The (Hᵢ–C_Si) defect complex in diamond cubic silicon (Fd3̄m) (charge 0, spin 1/2, about C3v symmetry, nucleus: Si with 4 Si at 2.31 to 2.35 Å, 2.31 Å from the atom with the most spin, mean of 3 alike) was studied in HSE06 (remark: the isotropic part lacks core polarization), where its isotropic ²⁹Si hyperfine parameter A_iso equals 14.7 MHz and its axial component b of the ²⁹Si hyperfine tensor (A∥ = a + 2b) equals 0.91 MHz.
The (V_Si–O_C) defect complex in 4H-silicon carbide (4H polytype, charge +1, spin 3/2, on the hexagonal site of C and the quasi-cubic site of Si, about Cs symmetry, nucleus: Si with 4 C at 1.85 to 1.89 Å, 1.85 Å from the atom with the most spin, mean of 4 alike) was studied in r²SCAN on HSE06 geometries (remark: a state with opposed spins is lower; not HSE06's ground state; the isotropic part lacks core polarization), where its isotropic ²⁹Si hyperfine parameter A_iso equals 10.8 MHz and its axial component b of the ²⁹Si hyperfine tensor (A∥ = a + 2b) equals 0.27 MHz.
The (Oᵢ–C_Si) defect complex in β-silicon nitride (P6₃/m) (charge -1, spin 1/2, about C1 symmetry, nucleus: Si with 4 N at 1.71 to 1.74 Å, 1.71 Å from the atom with the most spin) was studied in DD-PBE0 on HSE06 geometries (remark: this charge is never the stable one; the isotropic part lacks core polarization), where its isotropic ²⁹Si hyperfine parameter A_iso equals 31.6 MHz and its axial component b of the ²⁹Si hyperfine tensor (A∥ = a + 2b) equals -1.27 MHz.
Within r²SCAN on HSE06 geometries, interstitial F next to interstitial H in alpha-quartz SiO2 (P3221) (charge +1, spin 1/2, about C1 symmetry, nucleus: Si with 4 O at 1.59 to 1.69 Å, 1.69 Å from the atom with the most spin) (remark: HSE06, which gave the structure, may spread the hole too far; the isotropic part lacks core polarization) is found to have an isotropic ²⁹Si hyperfine parameter A_iso of 23.5 MHz and an axial component b of the ²⁹Si hyperfine tensor (A∥ = a + 2b) of -0.56 MHz.
Within HSE06, a V_Ge center in zinc-blende Si₀.₅Ge₀.₅ (F4̄3m) (an ordered alloy, charge -1, spin 1/2, about Cs symmetry, nucleus: Si with 3 Ge at 2.42 to 2.47 Å, 3.33 Å from the atom with the most spin) (remark: a lower, rearranged state exists; the state is in doubt; the ground state is unsure; the isotropic part lacks core polarization) is found to have an isotropic ²⁹Si hyperfine parameter A_iso of -363 MHz and an axial component b of the ²⁹Si hyperfine tensor (A∥ = a + 2b) of -18.6 MHz.
The (V_O–C_N) defect complex in sinoite (disilicon dinitride oxide) (charge +2, spin 1/2, about C1 symmetry, nucleus: Si with 1 O at 1.62 Å, 2 N at 1.72 Å and 1 C at 1.81 Å, 1.81 Å from the atom with the most spin) was studied in PBEsol on HSE06 geometries (remark: the isotropic part lacks core polarization), where its isotropic ²⁹Si hyperfine parameter A_iso equals 30.2 MHz and its axial component b of the ²⁹Si hyperfine tensor (A∥ = a + 2b) equals -0.86 MHz.